1. wurtzite GaN with Li on 8.33% of the cation sites and Nb on 8.33% of the cation sites, stress-free, one quasi-random Ga40Li4Nb4N48 cell, single domain: HSE06 (remark: not checked against measurements) second-order elastic constant C11 308 GPa, second-order elastic constant C12 125 GPa, second-order elastic constant C13 90 GPa, second-order elastic constant C33 286 GPa, second-order elastic constant C44 84 GPa
2. magnesium-doped wurtzite ZnO, 50% of cation sites, column-ordered along the c direction, unstrained single-domain Zn24Mg24O48 supercell: r2SCAN+rVV10 (remark: not checked against measurements) second-order elastic constant C11 207 GPa, second-order elastic constant C12 119 GPa, second-order elastic constant C13 106 GPa, second-order elastic constant C33 184 GPa, second-order elastic constant C44 46 GPa
3. wurtzite-type AlN, stress-free, single domain: r2SCAN+rVV10 second-order elastic constant C11 408 GPa, second-order elastic constant C12 140 GPa, second-order elastic constant C13 107 GPa, second-order elastic constant C33 384 GPa, second-order elastic constant C44 123 GPa
4. oxygen-deficient ferroelectric o-phase HfO2 (Pca2_1), uncompensated, O-site vacancy fraction 1.56%, Hf32O63 cell, single-domain (001) film at 0% equibiaxial strain, index 1 for the long axis and 3 for the direction of polarization with respect to fluorite: LDA (remark: not checked against measurements) second-order elastic constant C11 427 GPa, second-order elastic constant C22 411 GPa, second-order elastic constant C33 385 GPa, second-order elastic constant C23 137 GPa, second-order elastic constant C13 135 GPa, second-order elastic constant C12 174 GPa
5. ZrO2:(In,Ta) in the polar Pca2₁ phase, on 3.12% and 3.12% of cation sites respectively, no applied stress, random alloy modelled by one Zr30InTaO64 SQS, single-domain, axis convention: 1 the longest axis, 3 parallel to P on the fluorite-referenced branch: r²SCAN (remark: not checked against measurements) second-order elastic constant C11 341 GPa, second-order elastic constant C22 383 GPa, second-order elastic constant C33 376 GPa, second-order elastic constant C23 125 GPa, second-order elastic constant C13 98 GPa, second-order elastic constant C12 131 GPa
6. wurtzite AlN with 8.33% B and 8.33% Y on the cation sublattice, zero pressure, one Al40B4Y4N48 SQS, single-domain state: PBEsol (remark: not checked against measurements) second-order elastic constant C11 285 GPa, second-order elastic constant C12 103 GPa, second-order elastic constant C13 115 GPa, second-order elastic constant C33 304 GPa, second-order elastic constant C44 93 GPa
7. polar orthorhombic (Pca21) Hf0.5Zr0.5O2 with Sm on 12.5% of the cation sites and compensating vacancies on 3.12% of the O sites, stress-free, one quasi-random Hf14Zr14Sm4O62 cell, single domain, axis 1 the long one and 3 along the polarization as counted from fluorite: PBEsol (remark: not checked against measurements; the polar phase is strongly distorted) second-order elastic constant C11 318 GPa, second-order elastic constant C22 393 GPa, second-order elastic constant C33 370 GPa, second-order elastic constant C23 136 GPa, second-order elastic constant C13 96 GPa, second-order elastic constant C12 126 GPa
8. wurtzite AlN with Sr on 4.17% of the cation sites and Ti on 4.17% of the cation sites, stress-free, one quasi-random Al44Sr2Ti2N48 cell, single domain: r2SCAN+rVV10 (remark: not checked against measurements) second-order elastic constant C11 362 GPa, second-order elastic constant C12 140 GPa, second-order elastic constant C13 113 GPa, second-order elastic constant C33 334 GPa, second-order elastic constant C44 108 GPa
9. polar o-Hf0.5Zr0.5O2 with 12.5% of the cations replaced by La and 3.12% of the O sites left vacant as compensation, biaxially strained (+2%) (111) film, one Hf14Zr14La4O62 special quasi-random supercell, monodomain state, direction 1 the long axis and direction 3 the polar axis, with P measured from fluorite: LDA (remark: not checked against measurements; the polar phase is strongly distorted) second-order elastic constant C11 279 GPa, second-order elastic constant C22 344 GPa, second-order elastic constant C33 354 GPa, second-order elastic constant C23 123 GPa, second-order elastic constant C13 105 GPa, second-order elastic constant C12 105 GPa
10. wurtzite GaN with 4.17% Sr and 4.17% Sn on the cation sublattice, zero pressure, one Ga44Sr2Sn2N48 SQS, single-domain state: LDA (remark: not checked against measurements) second-order elastic constant C11 329 GPa, second-order elastic constant C12 132 GPa, second-order elastic constant C13 103 GPa, second-order elastic constant C33 358 GPa, second-order elastic constant C44 85 GPa
11. wurtzite AlN with 4.17% Mg and 4.17% Ge on the cation sublattice, zero pressure, one Al44Mg2Ge2N48 SQS, single-domain state: HSE06 (remark: not checked against measurements) second-order elastic constant C11 396 GPa, second-order elastic constant C12 138 GPa, second-order elastic constant C13 108 GPa, second-order elastic constant C33 372 GPa, second-order elastic constant C44 119 GPa
12. wurtzite GaN with 8.33% Zn and 8.33% Sn on the cation sublattice, zero pressure, one Ga40Zn4Sn4N48 SQS, single-domain state: r²SCAN (remark: not checked against measurements) second-order elastic constant C11 337 GPa, second-order elastic constant C12 128 GPa, second-order elastic constant C13 95 GPa, second-order elastic constant C33 361 GPa, second-order elastic constant C44 89 GPa